DFT results

* Ba2SnPbO6, (100) film, about 9 Å thick: PBEsol+D3(BJ) valence band maximum below the vacuum level 5.9 eV
* InSbSTe2 (space group R3m), sheet, 1L: revPBE+D3 (remark: doubtful) valence band maximum below the vacuum level 5.4 eV
* MoSi3C4 (space group P3m1), (11-20) facet, 4.6 Å thick: revPBE theoretical band gap 0.2 eV
* Ba2PbO4 (space group Pbam): DFT-PBE average high-frequency dielectric constant 5.022, polarization-averaged long-wavelength refractive index 2.241
* SnGe4Te5 (space group Cm): SevenNet-l3i5 (machine-learned potential) enthalpy of formation -0.1 eV/atom
* SnSi5 (space group P21/m): DFT (r2SCAN) volume per atom 22 Å^3/atom
* Ti4Fe3Co (space group Im-3m): DFT-PBEsol volume per atom 12 Å^3/atom
* Ge3Sn2SiN8 (space group C2): DFT-PBEsol B0 158 GPa
* InBP2 (space group R3m): MACE-MPA-0 (machine-learned potential) lowest ω_opt(Γ) (< 0 if imaginary) 83.08 cm^-1
* W2As3 (space group C2/m): TPSS D(E) averaged from about 0.4 eV below to about 0.4 eV above EF 0.402 states/eV per atom
* Bi4Sb4Te3Se3 (space group Cm): DFT-PBE density 7.061 g/cm3, average nearest-neighbor distance 2.971 Å, unit cell dimension a 28.10 Å, lattice parameter b 4.343 Å, c-axis lattice parameter 7.520 Å, angle β between the conventional lattice vectors a and c 95.26 degrees
* VReB4 (space group P-6m2), (11-20) surface, 8.6 Å film: DFT-PBEsol average nearest-neighbor distance 1.865 Å, z_max − z_min of the slab's atomic positions 6.997 Å, shortest nearest-neighbor distance 1.654 Å
* MgSn5O6 (space group Cm): PBE+D3(BJ) lowest ω_opt(Γ) (< 0 if imaginary) 41.46 cm^-1
* GeSi2C2Sn (space group P3m1): DFT-PBE D(E) averaged from about 0.4 eV below to about 0.4 eV above EF 0.133 states/eV per atom
* Ga5BAs6 (space group Pmm2), neutral B-on-As antisite (site 1 of 4), 24-atom cell, from the pure elements: PBE+D3(BJ) (remark: doubtful: it includes the strain energy of another functional's geometry) defect formation energy 2.3 eV
* Si2CGe (space group P3m1), (11-20) facet, 6.9 Å thick: PW91 (remark: doubtful: the gap is so narrow that the bands may be crossed or inverted) theoretical Eg^dir 0.451 eV